compound	symmetry	theory	result
C6H8Be2F6N4	No. 15	r2SCAN+rVV10	modulus of rigidity (G) 12.1 GPa; E 31.5 GPa; ν 0.30; theoretical density 1.96 g/cm3; bulk modulus 25.5 GPa; universal anisotropy 1.4
ordered Mg0.5Cd0.5Te	No. 8	r2SCAN+rVV10	elastic constant C46 4.2 GPa